1. monoclinic intermetallic LaSc3Al8 (space group Cm, no. 8), scandium-site titanium (next to 12 Al, 3 La and 1 Sc), 1 of 9 replaced: HSE06 hybrid DFT density of states N(E) averaged over approximately EF ± 0.4 eV 0.436 states/eV per atom
2. hexagonal Zr5Ge3O (space group P63/mcm, no. 193), neutral zirconium vacancy (17-fold site), 36 atoms per supercell: HSE06 hybrid DFT density of states N(E) averaged over approximately EF ± 0.4 eV 0.327 states/eV per atom
3. cubic intermetallic TiPdNiSn (space group F-43m, no. 216), neutral nickel-on-palladium antisite defect, 32 atoms per supercell: HSE06 hybrid DFT density of states N(E) averaged over approximately EF ± 0.4 eV 0.410 states/eV per atom
4. Y2FePt3Si4 (space group C222): DFT (PBEsol) density of states N(E) averaged over approximately EF ± 0.4 eV 0.451 states/eV per atom
5. cubic palladium nickel antimonide PdNiSb (space group F-43m, no. 216), antimony-site germanium, 1 of 8 replaced: DFT (PBEsol) density of states N(E) averaged over approximately EF ± 0.4 eV 0.671 states/eV per atom
6. tetragonal titanium oxide Ti4O5 (space group I4/m, no. 87): GFN1-xTB (tight binding) density of states N(E) averaged over approximately EF ± 0.4 eV 2.185 states/eV per atom
7. hexagonal tantalum niobium tungsten sulfide TaNbW2S8 (space group P-6m2, no. 187), neutral tantalum vacancy, 48 atoms per supercell: rVV10 density of states N(E) averaged over approximately EF ± 0.4 eV 0.343 states/eV per atom
8. orthorhombic intermetallic MnFe2Ga3 (space group Cmmm, no. 65), iron-site ruthenium, 1 of 12 replaced: DFT (PBEsol) density of states N(E) averaged over approximately EF ± 0.4 eV 0.688 states/eV per atom, electron spin polarization in an energy window around EF -1.50 %, M_tot per cell 0.924 μB, maximum local spin moment 2.635 μB
9. AlB2-type VB2 (space group P6/mmm), Te substituting for B, 6.25% Te: mBEEF density of states N(E) averaged over approximately EF ± 0.4 eV 0.555 states/eV per atom
10. trigonal Hf2TaS5Te (space group P3m1, no. 156), neutral hafnium self-interstitial, 36 atoms per supercell: HSE12s density of states N(E) averaged over approximately EF ± 0.4 eV 0.221 states/eV per atom
11. triclinic titanium niobium arsenide TiNb2As (space group P1, no. 1), neutral niobium vacancy (14-fold site), 32 atoms per supercell: HSE06 hybrid DFT density of states N(E) averaged over approximately EF ± 0.4 eV 0.587 states/eV per atom
12. cubic intermetallic CdAuSn (space group F-43m, no. 216): MS-PBEl density of states N(E) averaged over approximately EF ± 0.4 eV 0.325 states/eV per atom
13. tetragonal intermetallic Ba2Ag3GaAl4 (space group P-4m2, no. 115), silver-site copper (5-fold site), dopant: Cu, 16.7%: DFT (PBEsol) (remark: doubtful: this method may have relaxed the cell to another structure than the given one) density of states N(E) averaged over approximately EF ± 0.4 eV 0.582 states/eV per atom
14. rutile vanadium(IV) oxide (space group P42/mnm, no. 136), vanadium-site scandium, 1 of 8 replaced: MGGAC density of states N(E) averaged over approximately EF ± 0.4 eV 0.299 states/eV per atom, electron spin polarization in an energy window around EF 99.52 %, M_tot per cell 6.005 μB, maximum local spin moment 1.278 μB
15. Ni3ZnSi2 (space group P6/mmm), neutral Zn-on-Si antisite, 36-atom cell: MGGAC density of states N(E) averaged over approximately EF ± 0.4 eV 0.406 states/eV per atom
16. Co3Cu (space group P3m1): r2SCAN meta-GGA density of states N(E) averaged over approximately EF ± 0.4 eV 0.690 states/eV per atom, electron spin polarization in an energy window around EF -61.82 %, maximum local spin moment 1.801 μB